First-principles data

PBE0-D3(BJ)/SMD//B3LYP-D4 predicts that the aqueous cleavage of the Sn-O bond of Sn(CH3)(OH)2-OSn(OH)2CH3 (a cluster model of a tin-oxo resist) by acid hydrolysis with H3O⁺ (hydrolytic pathway, 1 M etchant, 3 added explicit waters) (remark: this method missed its lab check; the change with temperature is unreliable; rough, as its top isn't a saddle; the metal has fewer neighbors than in many solids, so may react far more easily than its film; the metal may hold too few waters; ωB97M-V's barriers on metals are below measured ones; forms with a further bridge, which can be much lower, were left out) has a base-10 logarithm of the per-bond Eyring rate in s⁻¹ at 80 °C and an etchant concentration of 1 mol L⁻¹ of 10.7 and a base-10 logarithm of the per-bond Eyring rate in s⁻¹ at 160 °C and an etchant concentration of 1 mol L⁻¹ of 11.1.
LC-ωPBE-D3(BJ)/SMD//B3LYP-D4 predicts that the aqueous cleavage of the Ge-F bond of [GeF4-F]⁻ by water (helped by HF) (3 further explicit waters, etchant at 1 mol/L, associative path) (remark: this method missed its lab check; the change with temperature is unreliable) has a base-10 logarithm of the per-bond Eyring rate in s⁻¹ at 80 °C and an etchant concentration of 1 mol L⁻¹ of 3.5.
PBE0-D3(BJ)/SMD//B3LYP-D4 gives the aqueous cleavage of the Si-Si bond of SiH3-SiH3 (a cluster model of silicon) by water (helped by HF) (3 additional explicit water molecules, 1 M etchant, direct pathway without adduct formation) (remark: this method missed its lab check; the change with temperature is unreliable) a base-10 logarithm of the per-bond Eyring rate in s⁻¹ at 80 °C and an etchant concentration of 1 mol L⁻¹ of -8.8.
r2SCAN-D4/SMD//B3LYP-D4 predicts that the aqueous cleavage of the Si-F bond of Si(SiH3)3-F (a cluster model of silicon after a halogen's etch) by acid hydrolysis with H3O⁺ (3 further explicit waters, etchant at 1 mol/L, direct path with no adduct) (remark: this method missed its lab check; the change with temperature is unreliable; a structure keeps a stray imaginary mode; rough, as its top isn't a saddle; probably too high, as the hydronium must stay beside the bond) has a base-10 logarithm of the per-bond Eyring rate in s⁻¹ at 80 °C and an etchant concentration of 1 mol L⁻¹ of -2.2 and a base-10 logarithm of the per-bond Eyring rate in s⁻¹ at 160 °C and an etchant concentration of 1 mol L⁻¹ of -1.1.
r2SCAN-D4/SMD//B3LYP-D4 predicts that the aqueous cleavage of the Si-O bond of Si(CH3)3-OSiH3 (a cluster model of a low-k organosilicate) by water (helped by F⁻) (3 additional explicit water molecules, 1 M etchant, direct pathway without adduct formation) (remark: this method missed its lab check; the change with temperature is unreliable) has a base-10 logarithm of the per-bond Eyring rate in s⁻¹ at 80 °C and an etchant concentration of 1 mol L⁻¹ of -5.3.
ωB97M-V/C-PCM//B3LYP-D4 gives the aqueous oxidation of the Ge-Si bond of GeH2-Si on an edge of a ten-atom cage cut from silicon and capped with H, as on a (100) face, with Si elsewhere (a cluster model of SiGe) by HO2⁻ (microsolvated by 3 additional H2O, c(etchant) = 1 mol/L, oxidation in multiple steps) (remark: this method missed its lab check; the change with temperature is unreliable; ωB97M-V's barriers for Ge and SiGe are far above those from measured etch rates) a base-10 logarithm of the per-bond Eyring rate in s⁻¹ at 80 °C and an etchant concentration of 1 mol L⁻¹ of 4.9.
PBE0-D3(BJ)/SMD//B3LYP-D4 predicts that OH⁻-induced Si–Si bond breaking in water at Si(OH)-Si underneath the dimer of the H-passivated Si9 cage mimicking Si(100) (plus 3 explicit H2O, etchant conc. 1 M, proceeding associatively) (remark: this method missed its lab check; the change with temperature is unreliable) has a base-10 logarithm of the per-bond Eyring rate in s⁻¹ at 80 °C and an etchant concentration of 1 mol L⁻¹ of 3.8.
ωB97M-V/C-PCM//B3LYP-D4 gives the aqueous oxidation of the Ge-H bond of GeH3-H by HO2⁻ (3 further explicit waters, etchant at 1 mol/L, one-step oxidation) (remark: this method missed its lab check; the change with temperature is unreliable; probably too high, as this functional overestimates saddles with a long O-O bond; ωB97M-V's barriers for Ge and SiGe are far above those from measured etch rates) a base-10 logarithm of the per-bond Eyring rate in s⁻¹ at 80 °C and an etchant concentration of 1 mol L⁻¹ of -9.9.
r2SCAN-D4/SMD//B3LYP-D4 predicts that the aqueous cleavage of the Hf-O bond of Hf(OH)3-OTi(OH)3 (a cluster model of doped or mixed HfO2) by F⁻ (1 M etchant, 3 more waters treated explicitly, bond from the metal to the incoming group forms first) (remark: this method missed its lab check; the change with temperature is unreliable; the metal has fewer neighbors than in many solids, so may react far more easily than its film; the metal may hold too few waters; ωB97M-V's barriers on metals are below measured ones; forms with a further bridge, which can be much lower, were left out) has a base-10 logarithm of the per-bond Eyring rate in s⁻¹ at 80 °C and an etchant concentration of 1 mol L⁻¹ of 4.5.
LC-ωPBE-D3(BJ)/SMD//B3LYP-D4 predicts that the aqueous cleavage of the Al-N bond of Al(OH)2(H2O)-NHAl(OH)2(H2O) (a cluster model of AlN) by NH3 (3 further explicit waters, etchant at 1 mol/L, a path on which the metal first binds the new group) (remark: this method missed its lab check; the change with temperature is unreliable; the metal has fewer neighbors than in many solids, so may react far more easily than its film; the metal may hold too few waters; ωB97M-V's barriers on metals are below measured ones; forms with a further bridge, which can be much lower, were left out) has a base-10 logarithm of the per-bond Eyring rate in s⁻¹ at 80 °C and an etchant concentration of 1 mol L⁻¹ of 2.4.
LC-ωPBE-D3(BJ)/SMD//B3LYP-D4 predicts that the cleavage of the Ge–O bond by H3PO4 in water for the GeF3-OGe(OH)3 cluster model of GeO2 (plus 3 explicit H2O, etchant conc. 1 M, proceeding associatively) (remark: this method missed its lab check; the change with temperature is unreliable) has a base-10 logarithm of the per-bond Eyring rate in s⁻¹ at 80 °C and an etchant concentration of 1 mol L⁻¹ of 5.5 and a base-10 logarithm of the per-bond Eyring rate in s⁻¹ at 160 °C and an etchant concentration of 1 mol L⁻¹ of 6.8.
LC-ωPBE-D3(BJ)/SMD//B3LYP-D4 gives the H2O2-induced oxidation in water of the In–Sb linkage in an InCl2(H2O)–SbH2 cluster representing InSb (microsolvated by 3 additional H2O, c(etchant) = 1 mol/L, oxidation in multiple steps) (remark: this method missed its lab check; the change with temperature is unreliable; B3LYP-D4 and ωB97M-V disagree, so the saddle may be misplaced; the metal has fewer neighbors than in many solids, so may react far more easily than its film; the metal may hold too few waters; ωB97M-V's barriers on metals are below measured ones) a base-10 logarithm of the per-bond Eyring rate in s⁻¹ at 80 °C and an etchant concentration of 1 mol L⁻¹ of -9.0.
PBE0-D3(BJ)/SMD//B3LYP-D4 gives the cleavage of the Ti–O bond by H3PO4 in water for the Ti(OH)2F-OTi(OH)3 cluster model of TiO2 (1 M etchant, 3 more waters treated explicitly, bond from the metal to the incoming group forms first) (remark: this method missed its lab check; the change with temperature is unreliable; rough, as its top isn't a saddle; the metal has fewer neighbors than in many solids, so may react far more easily than its film; the metal may hold too few waters; ωB97M-V's barriers on metals are below measured ones; forms with a further bridge, which can be much lower, were left out) a base-10 logarithm of the per-bond Eyring rate in s⁻¹ at 80 °C and an etchant concentration of 1 mol L⁻¹ of 5.8 and a base-10 logarithm of the per-bond Eyring rate in s⁻¹ at 160 °C and an etchant concentration of 1 mol L⁻¹ of 7.1.
LC-ωPBE-D3(BJ)/SMD//B3LYP-D4 predicts that the aqueous cleavage of the Ge-O bond of Ge(OH)3-OSiH3 (a cluster model of SiGe's oxide) by HF2⁻ with NH4⁺ (reactants plus 3 explicit H2O, preformed etchant complex conc. 1 M, associative mechanism) (remark: this method missed its lab check; the change with temperature is unreliable; the vibrations don't confirm a saddle) has a log₁₀(k_TST/s⁻¹) per bond (80 °C, [preassociated etchant] = 1 M) of 6.1.
ωB97M-V/C-PCM//B3LYP-D4 predicts that Si-H bond oxidation by H2O2 in aqueous solution (Si cluster model Si(SiH3)2F-H) (microsolvated by 3 additional H2O, c(etchant) = 1 mol/L, oxidation in multiple steps) (remark: this method missed its lab check; the change with temperature is unreliable) has a base-10 logarithm of the per-bond Eyring rate in s⁻¹ at 80 °C and an etchant concentration of 1 mol L⁻¹ of -4.6.
ωB97M-V/C-PCM//B3LYP-D4 gives the cleavage of the Ge–Si bond by aqueous HF2⁻ in the Ge(SiH3)(OH)2-SiH3 cluster model of SiGe (plus 2 explicit H2O, etchant conc. 1 M, proceeding associatively) (remark: this method missed its lab check; the change with temperature is unreliable; ωB97M-V's barriers for Ge and SiGe are far above those from measured etch rates) a base-10 logarithm of the per-bond Eyring rate in s⁻¹ at 80 °C and an etchant concentration of 1 mol L⁻¹ of -7.5.
ωB97M-V/C-PCM//B3LYP-D4 gives the aqueous cleavage of the Si-Si bond of Si(OH)-Si across the dimer of a nine-atom cage cut from Si(100) and capped with H (a cluster model of silicon) by F⁻ (plus 3 explicit H2O, etchant conc. 1 M, proceeding associatively) (remark: this method missed its lab check; the change with temperature is unreliable) a base-10 logarithm of the per-bond Eyring rate in s⁻¹ at 80 °C and an etchant concentration of 1 mol L⁻¹ of 1.0.
DLPNO-CCSD(T)/CBS//B3LYP-D4 plus ωB97M-V/SMD solvation predicts that the aqueous cleavage of the Si-C bond of Si(OH)3-CH=CH2 (a cluster model of a low-k film, as made or after a plasma) by F⁻ (plus 3 explicit H2O, etchant conc. 1 M, proceeding associatively) (remark: this method missed its lab check; the change with temperature is unreliable) has a base-10 logarithm of the per-bond Eyring rate in s⁻¹ at 80 °C and an etchant concentration of 1 mol L⁻¹ of -10.4.
LC-ωPBE-D3(BJ)/SMD//B3LYP-D4 predicts that Si–C bond cleavage in the SiC or SiCO cluster model SiF3-CH2SiH3 by F⁻ in aqueous solution (plus 3 explicit H2O, etchant conc. 1 M, proceeding associatively) (remark: this method missed its lab check; the change with temperature is unreliable) has a base-10 logarithm of the per-bond Eyring rate in s⁻¹ at 80 °C and an etchant concentration of 1 mol L⁻¹ of -6.3.
PBE0-D3(BJ)/SMD//B3LYP-D4 gives the Si(OH)3-H + H2O2 reaction (Si–H oxidation, aqueous) (microsolvated by 3 additional H2O, c(etchant) = 1 mol/L, oxidation in multiple steps) (remark: this method missed its lab check; the change with temperature is unreliable) a base-10 logarithm of the per-bond Eyring rate in s⁻¹ at 80 °C and an etchant concentration of 1 mol L⁻¹ of -4.3.
ωB97M-V/C-PCM//B3LYP-D4 gives the hydrolysis of the Si–C bond in Si(OH)3-CH2CH2SiH3 (a cluster model of SiC or SiCO) by water in aqueous solution (direct mechanism in pure water, no adduct, 3 extra explicit H2O) (remark: this method missed its lab check; the change with temperature is unreliable) a log10 of the Eyring rate constant per bond (s⁻¹) in pure water at 80 °C of -19.3 and a log10 of the Eyring rate constant per bond (s⁻¹) in pure water at 160 °C of -15.1.
r2SCAN-D4/SMD//B3LYP-D4 predicts that the aqueous cleavage of the Si-O bond of Si(OSiH3)2F-OSiH3 (a cluster model of SiO2) by two HF (3 further explicit waters, etchant at 1 mol/L, its parts already together, associative path) (remark: this method missed its lab check; the change with temperature is unreliable) has a log₁₀(k_TST/s⁻¹) per bond (80 °C, [preassociated etchant] = 1 M) of 2.7.
LC-ωPBE-D3(BJ)/SMD//B3LYP-D4 predicts that H2O2-mediated oxidation of the Ge–Ge bond of GeH(SiH3)2-GeH3 (a molecular model of SiGe) in water (one-step oxidation, [etchant] = 1 M, 3 extra explicit H2O) (remark: this method missed its lab check; the change with temperature is unreliable; B3LYP-D4 and ωB97M-V disagree, so the saddle may be misplaced; ωB97M-V's barriers for Ge and SiGe are far above those from measured etch rates) has a base-10 logarithm of the per-bond Eyring rate in s⁻¹ at 80 °C and an etchant concentration of 1 mol L⁻¹ of -20.6.
r2SCAN-D4/SMD//B3LYP-D4 gives the cleavage of the In–N bond by H3PO4 in water for the InCl2(H2O)-NH2 cluster model of InN (1 M etchant, 3 more waters treated explicitly, bond from the metal to the incoming group forms first) (remark: this method missed its lab check; the change with temperature is unreliable; the metal has fewer neighbors than in many solids, so may react far more easily than its film; the metal may hold too few waters; ωB97M-V's barriers on metals are below measured ones) a base-10 logarithm of the per-bond Eyring rate in s⁻¹ at 80 °C and an etchant concentration of 1 mol L⁻¹ of 3.0 and a base-10 logarithm of the per-bond Eyring rate in s⁻¹ at 160 °C and an etchant concentration of 1 mol L⁻¹ of 4.8.
r2SCAN-D4/SMD//B3LYP-D4 gives the aqueous reaction between the HF2⁻ anion and SiF3-H that breaks the Si–H bond (plus 3 explicit H2O, etchant conc. 1 M, proceeding associatively) (remark: this method missed its lab check; the change with temperature is unreliable; rough, as its top isn't a saddle) a base-10 logarithm of the per-bond Eyring rate in s⁻¹ at 80 °C and an etchant concentration of 1 mol L⁻¹ of 7.7.
ωB97M-V/C-PCM//B3LYP-D4 gives the aqueous cleavage of the Si-O bond of SiF3-OB(OH)3⁻ (a cluster model of borosilicate glass) by acid hydrolysis with H3O⁺ (3 further explicit waters, etchant at 1 mol/L, associative path) (remark: this method missed its lab check; the change with temperature is unreliable) a base-10 logarithm of the per-bond Eyring rate in s⁻¹ at 80 °C and an etchant concentration of 1 mol L⁻¹ of 8.0 and a base-10 logarithm of the per-bond Eyring rate in s⁻¹ at 160 °C and an etchant concentration of 1 mol L⁻¹ of 8.2.
r2SCAN-D4/SMD//B3LYP-D4 predicts that the aqueous cleavage of the Si-H bond of SiH(SiH3)2-H (a cluster model of silicon) by HF with acetic acid (reactants plus 3 explicit H2O, preformed etchant complex conc. 1 M, associative mechanism) (remark: this method missed its lab check; the change with temperature is unreliable) has a log₁₀(k_TST/s⁻¹) per bond (80 °C, [preassociated etchant] = 1 M) of -0.4.
ωB97M-V/C-PCM//B3LYP-D4 gives the aqueous cleavage of the In-O bond of In(OH)2(H2O)-OZn(OH)(H2O)2 (a cluster model of an oxide of In, Ga, Zn or Sn, such as IGZO or ITO) by HCl (pathway with the new ligand coordinating to the metal first, 3 additional explicit waters, preformed etchant complex at 1 mol/L) (remark: this method missed its lab check; the change with temperature is unreliable; the metal has fewer neighbors than in many solids, so may react far more easily than its film; the metal may hold too few waters; ωB97M-V's barriers on metals are below measured ones; forms with a further bridge, which can be much lower, were left out) a log₁₀(k_TST/s⁻¹) per bond (80 °C, [preassociated etchant] = 1 M) of 7.6.
PBE0-D3(BJ)/SMD//B3LYP-D4 predicts that the aqueous cleavage of the Si-O bond of SiH2(OH)-OSiH3 (a cluster model of hydrogen silsesquioxane) by water (helped by H3PO4) (plus 3 explicit H2O, etchant conc. 1 M, proceeding associatively) (remark: this method missed its lab check; the change with temperature is unreliable) has a base-10 logarithm of the per-bond Eyring rate in s⁻¹ at 80 °C and an etchant concentration of 1 mol L⁻¹ of 1.6 and a base-10 logarithm of the per-bond Eyring rate in s⁻¹ at 160 °C and an etchant concentration of 1 mol L⁻¹ of 1.8.
PBE0-D3(BJ)/SMD//B3LYP-D4 gives Si–O scission by HF(aq) + H3O⁺(aq) in the SiF3-OGe(OH)3 cluster representing the oxide of SiGe (reactants plus 3 explicit H2O, preformed etchant complex conc. 1 M, associative mechanism) (remark: this method missed its lab check; the change with temperature is unreliable) a log₁₀(k_TST/s⁻¹) per bond (80 °C, [preassociated etchant] = 1 M) of 5.1.
r2SCAN-D4/SMD//B3LYP-D4 predicts that the aqueous cleavage of the Ge-H bond of GeF3-H by F⁻ (3 further explicit waters, etchant at 1 mol/L, associative path) (remark: this method missed its lab check; the change with temperature is unreliable; ωB97M-V's barriers for Ge and SiGe are far above those from measured etch rates) has a base-10 logarithm of the per-bond Eyring rate in s⁻¹ at 80 °C and an etchant concentration of 1 mol L⁻¹ of 0.8.
r2SCAN-D4/SMD//B3LYP-D4 predicts that the aqueous cleavage of the Si-O bond of Si(OSiH3)2(SiH3)-OSiH3 (a cluster model of silicon's native oxide) by HF with H3O⁺ (reactants plus 3 explicit H2O, preformed etchant complex conc. 1 M, associative mechanism) (remark: this method missed its lab check; the change with temperature is unreliable) has a log₁₀(k_TST/s⁻¹) per bond (80 °C, [preassociated etchant] = 1 M) of 1.9.